DFT results

[OFR2] monoclinic Sc₄GeSe₃ (P2/c) (remark: doubtful: it includes the strain energy of another functional's geometry): energy relative to the I4/mmm order = 3.429 meV/atom
[vdW-DF-cx] rhombohedral WO₂ (R3m): shear modulus (Hill average) = 68.63 GPa, Young's modulus (Hill average) = 171.4 GPa, elastic constant C11 = 561.2 GPa, elastic constant C12 = 187.8 GPa, elastic constant C13 = 14.85 GPa